First-principles data

According to r2SCAN meta-GGA, Sn3Ni12Fe [P4/mmm] has a net magnetic moment μ of 0.38 μB per atom.
According to r2SCAN meta-GGA, RuSnCa2O6 [P21/c] has a net magnetic moment μ of 0.00 μB per atom.
According to r2SCAN meta-GGA, Fe5Co [P4/mmm] has a net magnetic moment μ of 2.52 μB per atom.
At the r2SCAN+U+rVV10 level, FeF4 [P21/c] shows a net magnetic moment μ of 0.00 μB per atom.
According to r2SCAN+U, ZnFe2Se4O12 [Pc] has a net magnetic moment μ of 0.00 μB per atom.
At the r2SCAN meta-GGA level, KAg5F8 [P1] shows a net magnetic moment μ of 0.00 μB per atom.
According to r2SCAN+U, Sn3CoLi2O8 [R-3m] has a net magnetic moment μ of 0.00 μB per atom.
According to r2SCAN+U, PuCsF5 [C2/c] has a net magnetic moment μ of 0.57 μB per atom.
According to r2SCAN meta-GGA, Mn5Sc2B4 [Fmmm] has a net magnetic moment μ of 0.81 μB per atom.
According to r2SCAN meta-GGA, GaPd2Y5 [I4/mcm] has a net magnetic moment μ of 0.09 μB per atom.
According to r2SCAN meta-GGA, Zn4V3 [P21/m] has a net magnetic moment μ of 0.01 μB per atom.
At the r2SCAN meta-GGA level, AuV6Ge [Pm-3] shows a net magnetic moment μ of 0.00 μB per atom.
According to r2SCAN+rVV10, MnTl2Te2 [Ibam] has a net magnetic moment μ of 0.00 μB per atom.
At the r2SCAN+U level, TaFeBiO6 [P42nm] shows a net magnetic moment μ of 0.00 μB per atom.
At the r2SCAN meta-GGA level, Y4CuGa [C2/c] shows a net magnetic moment μ of 0.22 μB per atom.
At the r2SCAN meta-GGA level, Zn6Zr2Mg [P6/mmm] shows a net magnetic moment μ of 0.00 μB per atom.
At the r2SCAN+U level, FeSr3LiO6 [R-3c] shows a net magnetic moment μ of 0.00 μB per atom.
According to r2SCAN meta-GGA, Nb5Se8 [P63/mmc] has a net magnetic moment μ of 0.11 μB per atom.
According to r2SCAN meta-GGA, InAcIO6 [P312] has a net magnetic moment μ of 0.11 μB per atom.
According to r2SCAN meta-GGA, CaY4 [I4/m] has a net magnetic moment μ of 0.00 μB per atom.
According to r2SCAN meta-GGA, SnCu2Y5 [I4/mcm] has a net magnetic moment μ of 0.00 μB per atom.
At the r2SCAN meta-GGA level, PuCd3Na4O8 [R-3m] shows a net magnetic moment μ of 0.12 μB per atom.
According to r2SCAN+U+rVV10, CrHI4 [C2/c] has a net magnetic moment μ of 0.50 μB per atom.
At the r2SCAN+rVV10 level, Cs3Ca2InCl9 [P-3m1] shows a net magnetic moment μ of 0.00 μB per atom.